DFT results

When a sheet of Te2SeO7 (Pmn21) (1 layer) is calculated with rVV10, the ionization energy is 8.35 eV. We ran HLE16 on the Cd3ZnS3Se(010) surface (Cm, monoclinic) (10.2 Å slab) and found that its ionization energy is 7.44 eV. When the InGaNAs(11-20) surface (R3m, rhombohedral) (9.3 Å slab) is calculated with HISS, the ionization energy is 5.10 eV. We ran DFT-r2SCAN on the (10-10) surface of Ca3STe2 (P63/mmc) (3.7 Å film) and found that its ionization energy is 3.89 eV. When the SrGeF6(11-20) surface (R-3m, rhombohedral) (10.7 Å slab) is calculated with optB88-vdW, the ionization energy is 9.30 eV. We ran MGGAC on an atomically thin sheet of TeSe2 (R-3m, rhombohedral) (number of layers: 3) and found that its ionization energy is 5.87 eV. When the Tl2HgGeTe4(100) surface (I-42m, tetragonal) (12.5 Å slab) is calculated with HISS+SOC, the ionization energy is 5.63 eV. When the Pb2CdS2Se(010) surface (P1, triclinic) (8.4 Å slab) is calculated with optB88-vdW, the ionization energy is 4.98 eV. We ran MS-B86bl on the CdC4N2H4Cl2(100) surface (C2/m, monoclinic) (11.5 Å slab) and found that its ionization energy is 6.43 eV. We ran DFT-HSE06 on the Pb5SSe3Te(010) surface (Cm, monoclinic) (4.3 Å slab) and found that its ionization energy is 5.06 eV. We ran DFT-HSE06 on the CuCdGaS3(010) surface (Cm, monoclinic) (5.7 Å slab) and found that its ionization energy is 5.92 eV. When a slab cut parallel to the (100) plane of CaVO3 (ca. 8 Å thick, outermost oxygen exchanged for selenium) is calculated with DFT-HSE06 (remark: doubtful), the ionization energy is 5.69 eV. We ran DFT-r2SCAN on the (10-10) surface of Cs5CuAs2 (R-3m) (5.3 Å film) and found that its ionization energy is 1.46 eV. When the (110) surface of Sr2Sc2O5 (C2/m) (7.7 Å film) is calculated with DFT-HSE06, the ionization energy is 4.77 eV. When the Pb3SnSe4(110) surface (P4/mmm, tetragonal) (15.1 Å slab) is calculated with DFT-r2SCAN, the ionization energy is 4.20 eV. We ran mTASK on the MgCd2Hg2Se5(100) surface (I-4m2, tetragonal) (6.5 Å slab) and found that its ionization energy is 5.49 eV.